[r²SCAN on HSE06 geometries] A-type La2O3, complex formed by Ge at the La position and F at the O position (GeLa–FO), charge +1, spin 1/2, on the O site with 6 La at a mean 2.73 Å, about Cs symmetry, nucleus: La with 7 O at 2.36 to 2.78 Å, 3.92 Å from the atom with the most spin, mean of 2 alike (remark: this charge is never the stable one): spin-up minus spin-down electron count in the atom's Voronoi cell = 0.005 electrons